crystal	symmetry	system	functional	remark	highest-frequency Γ mode without LO–TO splitting [cm-1]
Al3PAsSb	P3m1	at 2 GPa	PET-MAD-S 1.6 (machine-learned potential)	without LO-TO splitting	429
CdHg2SeTe2	P3m1, #156	+3.6% shear strain between [1-100] and [11-20]	Stillinger-Weber (force field)	without LO-TO splitting	238